{"compound": "Sc₃Pt₂Au₃", "space_group": "P6̄2m, No. 189", "method": "r²SCAN", "PDOS(EF) of scandium 3d orbitals per eV per atom of Sc": 1.04, "PDOS(EF) of platinum 5d orbitals per eV per atom of Pt": 0.16, "PDOS(EF) of gold 5d orbitals per eV per atom of Au": 0.079}
{"compound": "TiMoN", "space_group": "P4/nmm, No. 129", "method": "r²SCAN", "PDOS(EF) of titanium 3d orbitals per eV per atom of Ti": 0.56, "PDOS(EF) of molybdenum 4d orbitals per eV per atom of Mo": 0.78, "PDOS(EF) of nitrogen 2p orbitals per eV per atom of N": 0.15}
{"compound": "Sc5Co4Rh", "space_group": "P4/mmm", "method": "r²SCAN", "PDOS(EF) of scandium 3d orbitals per eV per atom of Sc": 0.24, "PDOS(EF) of cobalt 3d orbitals per eV per atom of Co": 0.12, "PDOS(EF) of rhodium 4d orbitals per eV per atom of Rh": 0.17}
{"compound": "Ba3Zn2Si2", "space_group": "C2/m", "method": "r²SCAN", "PDOS(EF) of barium 5d orbitals per eV per atom of Ba": 0.73, "PDOS(EF) of zinc 3d orbitals per eV per atom of Zn": 0.007, "PDOS(EF) of silicon 3p orbitals per eV per atom of Si": 0.35}
{"compound": "TaRhAu", "space_group": "Imm2, No. 44", "method": "r²SCAN", "PDOS(EF) of tantalum 5d orbitals per eV per atom of Ta": 0.62, "PDOS(EF) of rhodium 4d orbitals per eV per atom of Rh": 0.38, "PDOS(EF) of gold 5d orbitals per eV per atom of Au": 0.056}
{"compound": "Y2RhAgAl4", "space_group": "Amm2", "method": "r²SCAN", "PDOS(EF) of yttrium 4d orbitals per eV per atom of Y": 0.69, "PDOS(EF) of rhodium 4d orbitals per eV per atom of Rh": 0.31, "PDOS(EF) of silver 4d orbitals per eV per atom of Ag": 0.045, "PDOS(EF) of aluminum 3p orbitals per eV per atom of Al": 0.30}
{"compound": "Ba3Zn3Ga2", "space_group": "Cmcm", "method": "r²SCAN", "PDOS(EF) of barium 5d orbitals per eV per atom of Ba": 0.85, "PDOS(EF) of zinc 3d orbitals per eV per atom of Zn": 0.011, "PDOS(EF) of gallium 4s orbitals per eV per atom of Ga": 0.020, "PDOS(EF) of gallium 4p orbitals per eV per atom of Ga": 0.69}
{"compound": "Ti₆RhZn₅", "space_group": "Immm, No. 71", "method": "r²SCAN", "PDOS(EF) of titanium 3d orbitals per eV per atom of Ti": 0.84, "PDOS(EF) of rhodium 4d orbitals per eV per atom of Rh": 0.65, "PDOS(EF) of zinc 3d orbitals per eV per atom of Zn": 0.010}
{"compound": "RuPt6Zn", "space_group": "P4/mmm", "method": "r²SCAN", "PDOS(EF) of ruthenium 4d orbitals per eV per atom of Ru": 1.13, "PDOS(EF) of platinum 5d orbitals per eV per atom of Pt": 0.76, "PDOS(EF) of zinc 3d orbitals per eV per atom of Zn": 0.007}
{"compound": "BaIn₈", "space_group": "I4/mmm, No. 139", "method": "r²SCAN", "PDOS(EF) of barium 5d orbitals per eV per atom of Ba": 0.36, "PDOS(EF) of indium 5s orbitals per eV per atom of In": 0.098, "PDOS(EF) of indium 5p orbitals per eV per atom of In": 0.31}
{"compound": "CuAu₈Al₂", "space_group": "P1̄, No. 2", "method": "r²SCAN", "PDOS(EF) of copper 3d orbitals per eV per atom of Cu": 0.11, "PDOS(EF) of gold 5d orbitals per eV per atom of Au": 0.074, "PDOS(EF) of aluminum 3p orbitals per eV per atom of Al": 0.36}
{"compound": "CoRh₅Ga₄", "space_group": "P4/mmm, No. 123", "method": "r²SCAN", "PDOS(EF) of cobalt 3d orbitals per eV per atom of Co": 0.40, "PDOS(EF) of rhodium 4d orbitals per eV per atom of Rh": 0.26, "PDOS(EF) of gallium 4s orbitals per eV per atom of Ga": 0.037, "PDOS(EF) of gallium 4p orbitals per eV per atom of Ga": 0.085}